DFT results

KNp2Te6 (Immm), +2% biaxial strain in the (001) plane
functional: vdW-DF2
remark: doubtful: the k-mesh, or the interpolation on it, may be too coarse
net magnetic moment μ: 0.70 Bohr magnetons per atom

Co5Al (P-62m), at 8 GPa
functional: LDA
net magnetic moment μ: 0.98 Bohr magnetons per atom

In₃Ir₄Fe (P4/mmm)
functional: LDA
net magnetic moment μ: 0.49 Bohr magnetons per atom

Mn3Ni5 (Cmmm), +1% uniaxial strain along [010]
functional: r2SCAN
net magnetic moment μ: 1.80 Bohr magnetons per atom

Ni₂Pt₃ (P-1), spins ferromagnetic
functional: LDA
net magnetic moment μ: 0.43 Bohr magnetons per atom

Au₅Mn₃ (P4/mmm)
functional: r2SCAN
net magnetic moment μ: 1.59 Bohr magnetons per atom

Ni₃PdFeTi₃ (P4mm), on the lattice of Mn3FePdNi3
functional: HSE06
net magnetic moment μ: 0.96 Bohr magnetons per atom

WRh₂MnO₈ (P2/m)
functional: PBEsol
remark: doubtful: it relaxed to a cell whose proportions differ from the given one's by over 8%
net magnetic moment μ: 0.21 Bohr magnetons per atom

Ca3CrN3 (Cmcm)
functional: HSE06
net magnetic moment μ: 0.14 Bohr magnetons per atom

Pu₂O₂Te (P-3m1)
functional: HSE12s
net magnetic moment μ: 2.00 Bohr magnetons per atom

Sr2CuCrO3S (Pmmn), spins up-up-down-down
functional: PBEsol+U
net magnetic moment μ: 0.00 Bohr magnetons per atom

FeNi₃ (P6₃/mmc)
functional: PBEsol
net magnetic moment μ: 1.15 Bohr magnetons per atom
experiment: FeNi3 (Cu3Au type, Pm-3m): saturation moment per atom 1.2 μB (0 K, ordered state)